First-principles data

monoclinic Au3PdTi (Cm, monoclinic), double counting: fixed, bands: pbesol, kelvin: 600 / PBEsol+DMFT at 600 K with a fixed double counting, paramagnetic / gap in the paramagnetic DMFT spectral function 0.0 eV / mass enhancement m*/m from DFT+DMFT 1.16 / DMFT Sommerfeld coefficient per mole of formula units 4.8 mJ/(mol K²) / DMFT long-time local moment along one axis in the paramagnetic state, maximum over sites 0.14 μB / highest DMFT-calculated instantaneous local moment along the quantization axis 1.64 μB